Compound	Symmetry	Case	Theory	Remark	Result
MgGeAs2(101) (I-42d)/AgAlSe2(101) (I-42d), lattice match 3	-	-	r²SCAN+rVV10	-	work of separation 0.74 J/m²; interface dipole -0.66 eV
NaCu2Se2O10H2	C2/m	-	r2SCAN meta-GGA	-	net moment 0.06 μB per atom
Ca4Ta2O9	P21/c	N on O's site, site 4e at 0.48 0.21 0.22, in the growth that favours it most	r²SCAN with HSE06 band edges	-	formation energy with Fermi level at valence band top (charge +1) -0.06 eV
AuScGe	Pnma	197Au Mössbauer parameters	r2SCAN meta-GGA	-	quadrupole splitting (Au) -0.95 mm/s; field gradient Vzz (Au) -8.59 ×10²¹ V/m²; field gradient's asymmetry (Au) 0.53
Ca2IrZnN	P4/mmm	193Ir Mössbauer spectrum	r2SCAN meta-GGA	-	quadrupole splitting (Ir) -6.86 mm/s; field gradient Vzz (Ir) -44.5 ×10²¹ V/m²; field gradient's asymmetry (Ir) 0.00
monolayer BiOBr on TiTe2	-	-	r²SCAN+rVV10 with HSE06 band edges	this method failed a lab check: a barrier's change between two contacts, against spectra	electron barrier 0.041 eV
baddeleyite-type ScOF	-	-	r2SCAN meta-GGA	-	electron polaron mass 15 m_e
2H-BaNiO3	P63/mmc	Y on Ba's site, in the growth that favours it most	r²SCAN with HSE06 band edges	further charges may be stable	formation energy with Fermi level in mid gap 1.44 eV
VTe2	P6_3/mmc	-	r²SCAN+rVV10	-	magnetisation 0.014 T; spin polarisation at Fermi level -8 %
In0.25Al0.75N/Al0.1875Ga0.8125N on GaN(0001)	-	-	HSE06+SOC	this method failed a lab check: barrier for holes	hole barrier from the first layer into the second -0.165 eV
AlxGa1−xAs (x = 0.625)–In0.1875Al0.8125As0.4375P0.5625 heterointerface on a (001) GaAs substrate	-	-	HSE06+SOC	-	electron barrier from the first layer into the second -0.248 eV
HgRb2Br3Cl	Immm	-	r²SCAN+rVV10	-	quadrupole coupling size (Hg) 69.6 MHz; highest NQR line (Hg) 35.0 MHz